tetragonal NbBO₄ [I4₁/a] by DFT-r2SCAN -> magnetic moment 0.0 μB/atom
hexagonal hafnium(III) bromide (HfBr₃) [P6₃/mcm] by r²SCAN, for the best-conducting or the mean polarisation -> photon energy at which the interband ε_2 reaches 1 for the best-conducting or the mean polarization 0.54 eV, lowest plasmon energy for the most conductive or the average polarisation 2.17 eV
SrCaGaSbO6 [R3] by r²SCAN, averaged at 300 K -> direction-averaged hole mass 1.85 m₀
Ti₂InN MAX phase by isotropic Eliashberg theory in PBEsol -> isotropic Eliashberg T_c 0.5 K [measured: superconducting temperature 7.5 K]